In3AsS2 (C2/m) | PET-MAD-S 1.6 (machine-learned potential) | volume 23 Å³/atom
gold tin antimonide (AuSn2Sb) (R3m) | DFT (r2SCAN) | volume 26 Å³/atom
AlB3N4 (Cm), +0.8% uniaxial strain along [100] | GFN1-xTB (tight binding) (remark: doubtful: it relaxed to a cell whose proportions differ from the given one's by over 8%) | volume 9 Å³/atom
K6F4BrCl (C2/m) | DFT (PBEsol) | volume 24 Å³/atom
Co-Ni-Ga compound CoNi2Ga3 (P4/mmm) | DFT (r2SCAN) | volume 12 Å³/atom
niobium tungsten boride (Nb2WB6) (R-3m) | hybrid DFT (HSE06) | volume 9 Å³/atom
ScTeSe (P1) | DFT (r2SCAN) | volume 25 Å³/atom
K2AgSbO4 (I-4), +1% biaxial strain in the (001) plane | DFT (r2SCAN) | volume 18 Å³/atom
NaAgMgSnS4 (I-4) | vdW-DF3-opt2 | volume 25 Å³/atom
Cs2TiF4Cl2 (C2/m), at 1 GPa | DFT (PBEsol) | volume 22 Å³/atom
Nb3Ru2Cu (P4/mmm) | PET-MAD-S 1.6 (machine-learned potential) | volume 16 Å³/atom
barium aluminum tantalate (Ba2AlTaO6) (Fm-3m), at 10 GPa | vdW-DF-cx | volume 12 Å³/atom